Calculated properties

With DFT-r2SCAN, we obtain for the Ag₂MgS₄Si (112) surface [I4̄] (outermost layer S, subsurface 2 S, from the bulk band edges) an E_vac − E_VBM of 6.5 eV.

Calculations on the Lu₂O₇Ti₂ (111) surface [C2/m] (outermost layer O, subsurface O and Lu, from the bulk band edges) with DFT-HSE06 yield an E_vac − E_VBM of 7.4 eV.

Calculations on the Cs₂F₆KTi (001) surface [Immm] (outermost layer KTiF₄, subsurface F, from the bulk band edges) with DFT-HSE06 yield an E_vac − E_VBM of 3.8 eV.

With DFT-HSE06, we obtain for the (110) surface of CsSbSe2 [P21/c] (ending in CsSe over SbSe, from the bulk band edges) an E_vac − E_VBM of 4.5 eV.

With DFT-HSE06, we obtain for the (100) facet of bodieite (Bi₂O₁₀STe₂) (outermost layer O, subsurface O and Bi, from the bulk band edges) an E_vac − E_VBM of 7.8 eV.

With DFT-r2SCAN, we obtain for the AsMgNa (100) surface [P4/nmm] (outermost layer half a plane of AsMgNa, subsurface AsMgNa, from the bulk band edges) an E_vac − E_VBM of 4.3 eV.

Calculations on the F₂In (100) surface [C2/c] (outermost layer half a plane of In, subsurface F, from the bulk band edges) with DFT-r2SCAN yield an E_vac − E_VBM of 5.0 eV.

Calculations on the MoO₁₂Y₆ (112̄0) surface [R3̄] (outermost layer Y, subsurface O, from the bulk band edges) with DFT-r2SCAN yield an E_vac − E_VBM of 4.3 eV.